Task: estimate the rev-vdW-DF2 result for the reaction Al(C2H5)I2* → AlI2* + C2H5* on Al/Cu-terminated η2-CuAl(001) (axes b < c < a).
Answer: Al-C distance in the transition state (breaking bond) 2.81 Å, magnitude of the transition state's imaginary frequency (rigid slab) 42 cm-1, net Bader charge on the adsorbate in the transition state -0.52 e and zero-point correction to the forward barrier -0.03 eV

Q: What does rev-vdW-DF2 give for the reaction Al(CH3)2Cl2* + Cu* → Al(CH3)Cl2* + Cu(CH3)* on Al/Cu-terminated θ-CuAl2(101) (remark: a lower path, on which other bonds change too, may exist)?
A: The Al-C distance in the transition state (breaking bond) is 3.60 Å, the C-Cu distance in the transition state (forming bond) is 1.99 Å, the magnitude of the transition state's imaginary frequency (rigid slab) is 55 cm-1, the net Bader charge on the adsorbate in the transition state is -1.06 e and the zero-point correction to the forward barrier is -0.01 eV.

Q: What does rev-vdW-DF2 give for the reaction Al(dmap)(CH3)* → Al(dmap)* + CH3* on Al/Ni-terminated NiAl(110) precovered with 3.2 Al(CH3) per nm² (0.94 nm² cell, dmap: 1-dimethylamino-2-propoxide)?
A: The Al-C distance in the transition state (breaking bond) is 2.79 Å, the magnitude of the transition state's imaginary frequency (rigid slab) is 61 cm-1, the net Bader charge on the adsorbate in the transition state is 0.09 e and the zero-point correction to the forward barrier is -0.04 eV.